Stillinger-Weber (force field) predicts that a (010)-oriented surface of Cd₂HgTe₃ (No. 31) (13.8 Å slab) has a surface energy γ of 0.42 J m-2. DFT-r2SCAN gives copper-site gallium (GaCu) in Pt₂CuAl (No. 123) (on 1 of 8 sublattice sites) a unit-cell edge length a of 3.970 angstrom, a unit-cell edge length c of 3.514 angstrom, an average distance from the impurity site to the 12 nearest atoms of 2.721 angstrom and a relative change in volume per atom of 0.677 %.